Simulation summary

crystal & symmetry & case & functional & remark & log10 of Na's tracer diffusion coefficient (or its upper limit) at 600 K in the perfect crystal, in dynamics under a universal potential [cm²/s] \\
\hline
trigonal Na$_6$Ba$_3$Zr$_{26}$N$_{39}$ & P3, trigonal & element: Na, temperature: 600, vacancies: 0 & PET-MAD, by classical dynamics & an upper limit & -6.60 \\